First-principles data

With HSE06 ΔSCF on r²SCAN+rVV10 geometries, we obtain for a surface Zn atom (bonded to 4 O; 1.2 Å below the adsorbate-free surface's top heavy atom; one of 3 alike) beside the adsorbed product of the step O-H* + WF6 → O-WF5* + HF on hydroxylated (0001) surface of wurtzite ZnO with 5.6 bridging OH groups per nm² (areal coverage of 0.92 per square nanometer) (remark: its lab check passed, but had no case like this; the slab has an unscreened polarization field; the slab's own field lowers the top's lines by roughly 0.2 eV against the substrate's; the product may have lower forms) an E_B(Zn 2p3/2) − E_B(substrate Zn 2p3/2) of 0.63 eV. With r²SCAN ΔSCF on r²SCAN+rVV10 geometries, we obtain for a surface Zn atom (bonded to 3 O, and to Cl of the adsorbate; 1.7 Å below the adsorbate-free surface's top heavy atom) beside reacted BCl3 (split into BCl2 (on O and Zn) and Cl (on Ga)) on bare amorphous InGaZnO4 substrate (areal coverage of 0.86 per square nanometer) (remark: its lab check passed, but had no case like this; one small patch, and a learned potential made the glass; other products may be lower) an E_B(Zn 2p3/2) − E_B(substrate Zn 2p3/2) of 0.52 eV, an initial-state contribution to the Zn 2p3/2 core-level shift relative to the substrate peak of 0.43 eV and a final-state (screening) contribution to the Zn 2p3/2 binding energy shift from the substrate line of 0.09 eV.